Calculated properties

compound & symmetry & method & θ$_D$ from elastic constants [K] \\
\hline
Ga$_2$InNSb$_2$ & #44 & hybrid DFT (HSE06) & 290.9 \\
Cs2CaMgP2 & P-4m2 & DFT (PBEsol) & 221.9 \\
Al3BN2P2 & P-4m2 & DFT (PBEsol) & 776.6 \\
TaNbVN$_3$ & #8 & DFT (PBEsol) & 739.1 \\
CsRbH2I4 & I422 & DFT-LDA & 112.4 \\
Ti$_7$MnGe$_4$ & #12 & PET-OMat-S (machine-learned potential) & 411.4 \\
Al3BN2As2 & Cm & DFT (PBEsol) & 545.6 \\
YIrH$_6$ & #166 & hybrid DFT (HSE06) & 427.8 \\
ScTiPtGa & #99 & hybrid DFT (HSE06) & 333.4 \\
MoNb$_2$Al$_9$ & #69 & DFT (PBEsol) & 605.8 \\
MgLaAgP$_2$ & #156 & DFT (PBEsol) & 354.8 \\
Cs$_2$TeCl$_4$Br$_2$ & #139 & DFT (PBEsol) & 130.0 \\
Rb$_2$ZnH$_4$ & #139 & DFT-LDA & 266.6 \\
KVOBr$_3$Cl & #1 & rVV10 & 193.1 \\
Hf2BSe & R3m & DFT (PBEsol) & 393.6 \\
Ti$_2$Pt$_2$GeSi & #115 & DFT (PBEsol) & 349.0 \\